{"formula": "solid Mo(C6H9)(C5H5)(CO)2 (C6H9 has SMILES C1=CCCC[CH-]1)", "case": "molecular solid in P21/c, primitive cell of 4 formula units, assumed to pack like the corresponding chromium compound", "xc": "rev-vdW-DF2", "mean distance between bonded molybdenum and carbon atoms [Å]": 2.264, "closest intermolecular C···H contact [Å]": 2.59, "closest intermolecular O···H contact [Å]": 2.41, "shortest intermolecular hydrogen–hydrogen contact distance [Å]": 2.27, "closest intermolecular Mo···C contact [Å]": 4.31}
{"formula": "solid Mo(C5H12N2S)2(CO)4 (C5H12N2S has SMILES CN(C)C(=S)N(C)C)", "case": "molecular solid, space group: P-1, formula units per primitive cell: 2", "xc": "rev-vdW-DF2", "mean distance between bonded molybdenum and carbon atoms [Å]": 1.987, "mean distance between bonded molybdenum and sulfur atoms [Å]": 2.607, "closest intermolecular O···H contact [Å]": 2.37, "closest intermolecular C···H contact [Å]": 2.80, "closest intermolecular S···H contact [Å]": 2.94}